Ag1 F12 In3 K2 in No. 166 | r2SCAN shifted to the HSE06 gap | refractive index extrapolated to infinite wavelength 1.44 | optical permittivity ε_opt 2.07 | index of refraction n for 589 nm light 1.45 | optical anisotropy Δn in the long-wavelength limit 0.018 | optical anisotropy Δn (589 nm) 0.019 | reciprocal dispersive power 68
Bi1 Cs3 Se9 U2 in No. 164 | r2SCAN+rVV10 | occupation n_5f per U atom 2.9 | centroid of the occupied U 5f PDOS (E_VBM = 0) -1.51 eV | occupation n_4p per Se atom 4.4 | centroid of the occupied Se 4p PDOS (E_VBM = 0) -2.02 eV
Na3 Sc2 Se6 Y1 in No. 12 | r²SCAN | energy spacing of the two uppermost valence bands 0.00 eV
C12H11NO3 in No. 2 | r2SCAN+rVV10 | occupation n_2p per C atom 2.7 | centroid of the occupied C 2p PDOS (E_VBM = 0) -5.18 eV | occupation n_1s per H atom 0.6 | centroid of the occupied H 1s PDOS (E_VBM = 0) -5.82 eV | occupation n_2p per O atom 4.6 | centroid of the occupied O 2p PDOS (E_VBM = 0) -4.14 eV